adsorbate-free TiN(100) paired with non-crystalline SiO₂ bearing 4.1 OH per square nanometre, initial uptake of tricarbonyl(trimethylenemethane)ruthenium after the inhibitor trimethoxy(propyl)silane (100 Pa; a full layer wherever it stays), precursor partial pressure 10 Pa / transition-state theory on rev-vdW-DF2//r2SCAN+rVV10 (no better than guessing on published processes) (remark: this method missed its lab check on sticking probabilities; first steps on ideal surfaces, not a film's selectivity; one patch of a glass that a learned potential made; the limits are for a further step that takes 1 s or no time; the reference surface relaxed to a lower form; the slab has a lower form; this approach missed its lab check on selectivity) / lower limit of log10 of the uptake rate on TiN(100) over that on SiO2 (150 °C) 2.6 / lower limit of log10 of the uptake rate on TiN(100) over that on SiO2 (250 °C) -0.4 / lower limit of log10 of the uptake rate on TiN(100) over that on SiO2 (350 °C) -2.2 / upper limit of log10 of the uptake rate on TiN(100) over that on SiO2 (150 °C) 7.3 / upper limit of log10 of the uptake rate on TiN(100) over that on SiO2 (250 °C) 7.9 / upper limit of log10 of the uptake rate on TiN(100) over that on SiO2 (350 °C) 8.5